DFT results

Crystal; Space group; Case; Functional; Remark; Result
fcc Ir; -; -; PBEsol; -; average DOS within approximately ±0.4 eV of the Fermi level 0.928 states/eV per atom
PtCo2Ti; P4/mmm, no. 123; neutral missing platinum atom (VPt), 32-atom cell, from the pure elements; PBEsol; doubtful: the cells may be in different spin or electronic states, so their differences needn't come from the stated change; E_f 3.69 eV
La6CO5; C2/m; neutral O vacancy (site 3 of 3), 36-atom cell; HSE06; -; average DOS within approximately ±0.4 eV of the Fermi level 0.322 states/eV per atom
CdAs2 (001); P4_12_12, no. 92; 15.4 Å film; r2SCAN+D3(BJ); -; E_vac − E_VBM 4.76 eV
HfSeHBr; R3m, no. 160; freestanding sheet, 3 layers; rev-vdW-DF2; doubtful; electron affinity (EA) 6.31 eV
AlGa2Zr (100); I-4m2, no. 119; 7.7 Å film; MS-B86bl; -; average DOS within approximately ±0.2 eV of the Fermi level 0.532 states/eV per atom
AlKSe2; C2/c, no. 15; -; PBEsol; -; average distance from Al to its 4 nearest neighbors 2.403 Å
InPtRhHf (100); I-4m2, no. 119; 4.2 Å film; HSEsol+SOC; -; average DOS within approximately ±0.2 eV of the Fermi level 0.318 states/eV per atom
FeZr2Sc; P4mm, no. 99; neutral zirconium antisite on the iron site (ZrFe), 32-atom cell; r2SCAN+rVV10; -; "average DOS within approximately ±0.4 eV of the Fermi level 1.062 states/eV per atom; spin polarization around the Fermi energy -10.24 %; total magnetic moment per cell 4.386 Bohr magnetons; maximum spin magnetic moment on a single atom 1.844 Bohr magnetons"
YLa2O3 (11-20); P-3m1, no. 164; 10.5 Å film; r2SCAN; -; average DOS within approximately ±0.2 eV of the Fermi level 0.434 states/eV per atom
Mo2W3S7Se3; Cm, no. 8; freestanding sheet, 2 layers; optB88-vdW; doubtful; electron affinity (EA) 3.83 eV
Pd6CuBi; P4/mmm; neutral Cu-on-Pd antisite (next to 2 Bi, 2 Cu and 8 Pd), 32-atom cell; r2SCAN+SOC; -; average DOS within approximately ±0.4 eV of the Fermi level 0.768 states/eV per atom
CrMo2S2Se4; P3m1, no. 156; arsenic substitutional on selenium (AsSe) (site 2 of 4), 1 in 16; r2SCAN+rVV10; doubtful; relative variation of the volume per atom 2.243 %
Pt5Se7Te3; P1; P substituting for Te (site 3 of 3), 1 in 6; r2SCAN+D3(BJ); -; "cell parameter a 3.815 Å; b 6.385 Å; length of lattice vector c 14.17 Å; mean distance between the dopant and its 3 nearest neighbours 2.393 Å; relative variation of the volume per atom -1.800 %"
CoGeTe; Pbca, no. 61; -; PBEsol; -; volume per atom 17.2 Å³/atom
AlGaP2; P2/m, no. 10; neutral missing phosphorus atom (VP) (next to 2 Al, 1 Ga and 1 P), 48-atom cell, from the pure elements; PBEsol; -; E_f 2.30 eV